Calculated properties

1. tetragonal AuNb7 [P4/mmm, no. 123], at 4 GPa: rev-vdW-DF2 DOS near EF (about ±0.2 eV) 0.900 states/eV per atom
2. tetragonal RuAlAs [P4/nmm, no. 129]: DFT (PBEsol) DOS near EF (about ±0.2 eV) 0.284 states/eV per atom, polycrystalline shear modulus in the Voigt-Reuss-Hill approximation 67.68 GPa, Young's modulus E in the Hill approximation 176.1 GPa, elastic stiffness constant C11 241.9 GPa, elastic stiffness constant C12 110.6 GPa, elastic stiffness constant C13 78.74 GPa